Calculations on a Ga atom (neighbours O at 1.83, 1.87 and 1.88 Å; H at 1.62 Å; nearest metal Ga at 2.97 Å; 1.62 Å from the defect) at an O vacancy holding one H (charge -1; as H on metal; the missing O was bonded to 1 In, 1 Ga and 2 Zn; nearest metals Ga at 1.9 Å, Zn at 2.0 Å, In at 2.2 Å, Zn at 2.7 Å and Ga at 3.5 Å) in amorphous InGaZnO4 of low density (5.53 g/cm³) with DFT (r2SCAN) (remark: such values missed their lab check; a learned potential made the glass; it may ionize in a larger cell; metals trap two of the electrons, and in HSE06 such forms are almost never as stable as charge +1) yield a quadrupole coupling C_Q of ⁷¹Ga of 26.0 MHz and a field-gradient asymmetry η of 0.67.